DFT results

We ran r²SCAN+rVV10 on AgSbTeSe [P3m1] and found that its energy of formation is -0.1 eV/atom.

When Ge2SiS6 [Ibam] is calculated with r²SCAN+rVV10, the calculated least direct gap is 2.51 eV.